formula  space group  case  functional  remark  mixing energy [meV atom⁻¹]  Ω (regular solution model) [eV per shared site]  mass per unit volume [g/cm³]  deviation from Vegard's law, (V − V_Vegard)/V_Vegard [%]
SrZr0.375Hf0.625O3  I4/mcm, tetragonal  statistically disordered mixed crystal  r2SCAN meta-GGA  The cell didn't keep the structure that is given, since the atoms of one kind of site moved 0.35 Å together, so its values are those of a distorted form  -3.9  -0.083  6.79  0.0
ScTa0.9Nb0.1O4  P2/c, monoclinic  statistically disordered mixed crystal  r2SCAN meta-GGA  -  0.0  -0.001  6.68  0.0